compound & space group & case & theory & remark & result \\
\hline
η-carbide CCr$_{3}$Nb$_{3}$ & - & - & r²SCAN & - & F$_{vib}$ including zero-point energy at 50 K 50 meV/atom; F$_{vib}$ including zero-point energy at 100 K 49 meV/atom; F$_{vib}$ including zero-point energy at 200 K 38 meV/atom; F$_{vib}$ including zero-point energy at 298 K 18 meV/atom; F$_{vib}$ including zero-point energy at 600 K -83 meV/atom; F$_{vib}$ including zero-point energy at 1000 K -275 meV/atom \\
rhombohedral LaO$_{2}$Rb & No. 166 & at 300 K & r²SCAN & - & median speed of heat-carrying phonons along the lowest-κ direction 1.5 km/s; median phonon lifetime (heat-carrying modes, minimum-κ direction) 9.3 ps \\
rhombohedral Sb$_{2}$Se$_{2}$Te & No. 166 & - & r2SCAN+rVV10 and r2SCAN & - & average ion-clamped dielectric constant 27.07 \\
AlB2-type B$_{2}$Nb & - & at 300 K & r²SCAN & - & third-order force as a percentage of the second-order force for classical thermal displacements 14; percent 4-phonon contribution to τ⁻¹ of heat-carrying phonons 10; percent of lattice heat conduction due to interband phonon tunneling 0.00 \\
β-La2WO6 & P212121 & - & r²SCAN & - & single-crystal elastic constant C44 40.0 GPa; single-crystal elastic constant C55 51.7 GPa; single-crystal elastic constant C66 44.2 GPa \\
TaMn2 & P63/mmc & - & r²SCAN & - & root-mean-square displacement of tantalum along the c axis at 298 K 0.056 angstrom; rms displacement of Ta perpendicular to c at 298 K 0.060 angstrom; root-mean-square displacement of manganese along the c axis at 298 K 0.068 angstrom; rms displacement of Mn perpendicular to c at 298 K 0.061 angstrom \\
alpha-KNO$_{3}$ & No. 62 & electrons & HSE06 + spin-orbit coupling & - & thermoelectric power (TEP) at 600 K with doping of 1e+18 per cubic centimetre -671 μV K⁻¹; thermoelectric power (TEP) at 600 K with doping of 1e+19 per cubic centimetre -473 μV K⁻¹; thermoelectric power (TEP) at 600 K with doping of 1e+20 per cubic centimetre -278 μV K⁻¹; thermoelectric power (TEP) at 600 K with doping of 1e+21 per cubic centimetre -112 μV K⁻¹ \\
tetragonal ordered PbZr$_{0.5}$Ti$_{0.5}$O$_{3}$ & No. 99 & - & r²SCAN & - & root-mean-square displacement of oxygen along the c axis at 298 K 0.099 angstrom; rms displacement of O perpendicular to c at 298 K 0.103 angstrom \\
orthorhombic ordered Ba$_{0.5}$Ca$_{0.5}$Ga$_{2}$O$_{4}$ & No. 44 & - & r²SCAN & - & highest longitudinal piezoelectric constant e 1.22 C m⁻²; maximum longitudinal piezoelectric strain constant 10.6 pC/N; max. piezo charge constant d (shear mode) 12.3 pC/N; hydrostatic piezoelectric strain coefficient (magnitude) 3.3 pC/N; largest longitudinal piezoelectric voltage constant 94.4 mV m/N; largest electromechanical coupling k_t² 8.8 % \\
trigonal O$_{4}$Tl$_{2}$W & No. 164 & holes & r2SCAN + spin-orbit coupling & - & thermoelectric power (TEP) at room temperature with doping of 1e+18 per cubic centimetre 698 μV K⁻¹; thermoelectric power (TEP) at room temperature with doping of 1e+19 per cubic centimetre 499 μV K⁻¹; thermoelectric power (TEP) at room temperature with doping of 1e+20 per cubic centimetre 301 μV K⁻¹; thermoelectric power (TEP) at room temperature with doping of 1e+21 per cubic centimetre 106 μV K⁻¹ \\
cubic RhSbTh & No. 216 & electrons & r2SCAN + spin-orbit coupling & The undoped crystal's own electrons and holes change the coefficient by 10 μV/K or more up to 10¹⁹ per cm³ at 900 K, and the second set's often at heavier doping and lower temperature too. Those values hang on the gap, and on giving electrons and holes the same relaxation time. HSE06 gives these bands a gap of 1.15 eV & thermoelectric power (TEP) at 900 K with doping of 1e+18 per cubic centimetre -290 μV K⁻¹; thermoelectric power (TEP) at 900 K with doping of 1e+19 per cubic centimetre -495 μV K⁻¹; thermoelectric power (TEP) at 900 K with doping of 1e+20 per cubic centimetre -317 μV K⁻¹; thermoelectric power (TEP) at 900 K with doping of 1e+21 per cubic centimetre -146 μV K⁻¹ \\
orthorhombic Cs$_{2}$Hg$_{3}$S$_{4}$ & No. 72 & holes & r2SCAN + spin-orbit coupling & The holes are so heavy that they may hop rather than move in bands, which the calculation assumes & thermoelectric power (TEP) at room temperature with doping of 1e+18 per cubic centimetre 726 μV K⁻¹; thermoelectric power (TEP) at room temperature with doping of 1e+19 per cubic centimetre 528 μV K⁻¹; thermoelectric power (TEP) at room temperature with doping of 1e+20 per cubic centimetre 332 μV K⁻¹; thermoelectric power (TEP) at room temperature with doping of 1e+21 per cubic centimetre 151 μV K⁻¹ \\
CrB-type BV & - & V 2p core level, reference: vanadium, in space group 229 & r²SCAN & - & electron binding energy with the Fermi level taken as zero 512.88 eV; ΔBE 0.78 eV; initial-state CLS 0.59 eV; final-state screening contribution to the chemical shift 0.18 eV \\
tetragonal As$_{4}$Ga$_{2}$MgSn & No. 121 & at 300 K & r2SCAN+rVV10 & - & cutoff frequency for 50% of the phonon heat transport 42 cm^-1; cutoff frequency for 90% of the phonon heat transport 104 cm^-1 \\
monoclinic CuNbTe$_{2}$ & No. 11 & - & r²SCAN & - & root-mean-square displacement of Cu along one axis at 298 K 0.101 angstrom; root-mean-square displacement of Nb along one axis at 298 K 0.082 angstrom; root-mean-square displacement of Te along one axis at 298 K 0.082 angstrom \\
tetragonal PdRuSb$_{2}$Zr$_{2}$ & No. 122 & - & r²SCAN & signs depend on the cell's orientation & e$_{14}$ component of the piezoelectric stress tensor 0.35 C m⁻²; e$_{36}$ component of the piezoelectric stress tensor 0.48 C m⁻² \\